Computed values

Q: What does r2SCAN+rVV10 on r2SCAN geometries give for one impact of a neutral 25 eV F atom on bare Si(100), with buckled dimers (p(2×2)) (incident along the normal, aimed at a point 0.1 Å from the highest Si atom, on a line that passes 0.10 Å from Si at the top and 1.82 Å from Si 1.4 Å below the top, slab at 0 K) (remark: not checked against measurements; the pseudopotentials make the closest collision's repulsion too low; the slab is thin for this impact; an atom too slow to escape was removed all the same; not converged with the k-mesh; one trajectory, not a mean)?
A: The net energy change of the relaxed slab plus any departed species at rest, relative to the pristine slab and the free projectile is 5.50 eV.

Task: estimate the optB86b-vdW on r2SCAN geometries result for Ru substituting for Sc in Sc-Al compound ScAl in Pm-3m, cubic (remark: not checked against measurements; may not be converged with the cell's size).
Answer: dissolution energy of Ru with elemental bulk Ru and Sc as reference states 0.59 eV

Q: What does RPBE give for a single W adatom on Cu(111) with 0.25 ML Mo substituted into the top layer (remark: not checked against measurements; a lower route may have been missed; a lower site may have been missed; the adatom is metastable, as it's lower once it enters or rearranges the surface; it may sink or react before it hops; the adatom is partly embedded, or the surface buckles under it; the added element's arrangement is assumed)?
A: The surface migration energy by the hopping mechanism, easiest direction is 0.492 eV.

Q: What does rev-vdW-DF2 give for Al(CH2CHCH2)(CH3CH(CH2)CH3)2 adsorbed on the Al-terminated (100) surface of NiAl (remark: this method missed its lab check on binding energies)?
A: The Gibbs free energy change on adsorption (harmonic) at 200 °C and 10 Pa is -1.61 eV, the Gibbs free energy change on adsorption (harmonic) at 300 °C and 10 Pa is -1.29 eV and the Gibbs free energy change on adsorption (harmonic) at 400 °C and 10 Pa is -0.97 eV.

Q: What does LAK on r2SCAN geometries give for an O atom (bonded to 3 In at 2.05 to 2.09 Å) in a-In-Zn-O (cation ratio In:Zn = 2:1) (pristine structure from quench run 7) (remark: such values missed their lab check; a learned potential made the glass)?
A: The C_Q(¹⁷O) is 2.72 MHz.

Q: What does optB88-vdW//rev-vdW-DF2 give for the reaction Ru(Me-amd)2(CO)2* → Ru(Me-amd)(CO)2* + Me-amd* on Ru(0001) precovered with 5.0 H per nm² (1.59 nm² cell, Me-amd: N,N'-dimethylacetamidinate) (remark: the same calculation in rev-vdW-DF2 missed its lab check on clean surfaces' barriers; the search may have missed a lower arrangement of the layer)?
A: The forward activation barrier from the adsorbed reactant is 0.37 eV and the energy of the activated complex relative to the reactant in the gas phase is -4.05 eV.

Q: What does PBE0-D4//rev-vdW-DF2 give for solid Fe(tmeda)(C6H14N3)2 (C6H14N3 has SMILES CC[N-]N=NC(C)(C)C) (molecular crystal, space group Pna21, 4 formula units per primitive cell, an ordered model of a disordered crystal) (remark: the same calculation in rev-vdW-DF2 missed its lab check on differences between like compounds)?
A: The electronic energy change on sublimation (no vibrational terms) is 106.2 kJ mol⁻¹, the Δ_subH at 298 K (approximated by static Δ_subE − 2RT) is 101.2 kJ mol⁻¹ and the change in D4 dispersion energy on sublimation (static, gas minus crystal) is 120.2 kJ mol⁻¹.

Task: estimate the rev-vdW-DF2 result for AlCl2I adsorbate on Ni2Al3(10-11), Al-terminated.
Answer: nearest-neighbour distance from adsorbate Al to surface Al 2.52 Å, nearest-neighbour Cl_ads–Al_surf distance 2.38 Å, nearest-neighbour I_ads–Al_surf distance 2.78 Å, longest aluminum-chlorine bond length in the adsorbate 2.35 Å and intramolecular Al–I bond length of the adsorbed species 2.74 Å

Task: estimate the RPBE//rev-vdW-DF2 result for an atom of hydrogen bound to the silicon-terminated (10-12) face of TaSi2 already covered with 3.9 N(CH3)2 units per square nanometer (A = 1.53 nm²) (remark: the same calculation in rev-vdW-DF2 missed its lab check on clean surfaces; the surface itself rearranges).
Answer: ΔE_f (vs. H2(g)) -0.21 eV and change in adsorption energy relative to the clean surface (positive = weaker binding) 0.01 eV

Task: estimate the hybrid DFT (HSE06) result for interstitial Ag in FeSi-type RuSi (remark: an unsure finite-size correction; a lower state may be missing; the guest may have taken a host atom's site; spin-orbit coupling matters here, and is left out; less sure for a partly filled d or f shell; a charge may not be stable; this method missed its lab check).
Answer: (+/0) donor level above the valence band 0.34 eV and (+/0) donor level below the conduction band 0.41 eV

Q: What does RPBE on r2SCAN geometries give for Ga_i in amorphous Ti42Si8N50 (relaxed from the largest voids, site-averaged) (remark: the same calculation in r2SCAN missed its lab check; a learned potential made the glass; the glass settled further at some sites; other atoms move most in some hops; single hops understate the barrier to diffusion)?
A: The minimum migration energy for one hop is 1.91 eV and the solution energy at the transition state of the lowest-barrier hop (bulk Ga reference) is 2.54 eV.

Task: estimate the r2SCAN+rVV10 result for a single F adatom on monolayer 1T-ZrS2 (remark: this method missed its lab check on barriers; may depend on the cell and k-mesh).
Answer: surface migration energy by the hopping mechanism, easiest direction 0.724 eV